{"formula": "monoclinic Pt2GaSi", "sg": "No. 11", "case": "(001) facet, 12.5 Å film", "xc": "MS1", "work function [eV]": 4.03}
{"formula": "LaTi2Ga4", "case": "thin (100)-oriented layer, about 14 Å thick (on the ordered crystal's own axes), with In for the outermost Ga", "xc": "AM05", "work function [eV]": 3.84}
{"formula": "tetragonal PdAgSn4", "sg": "No. 123", "case": "(101) facet, 11.4 Å film", "xc": "PBEsol", "work function [eV]": 4.22}
{"formula": "orthorhombic VCr2Pt8", "sg": "No. 71", "case": "(001) facet, 5.8 Å film", "xc": "HSE06", "work function [eV]": 5.04}